First-principles data

With rev-vdW-DF2, we obtain for Ga4TeSe2S (#8) (+2.4% biaxial strain in the (001) plane) a V/N of 24.9 Å^3/atom.

With PBE, we obtain for MgZn2O3 (#186) a V/N of 12.3 Å^3/atom.

Calculations on cubic CsTlCl3 (#225) (+3% uniaxial strain along [111]) with LDA yield a V/N of 31.7 Å^3/atom.

Calculations on Sn2PbSiO8 (#3) with r²SCAN yield a V/N of 11.1 Å^3/atom.

With PBE+D3(BJ), we obtain for Ga2SeS (#156) a V/N of 23.1 Å^3/atom.

Calculations on Sr2NbSnO6 (I4/m) with MACE-MPA-0 (machine-learned potential) yield a V/N of 13.8 Å^3/atom.

Calculations on Pb2SnTiO6 (P4mm) with PBEsol yield a V/N of 13.2 Å^3/atom.

Calculations on HgZnSeTe (#160) with PBEsol yield a V/N of 22.7 Å^3/atom.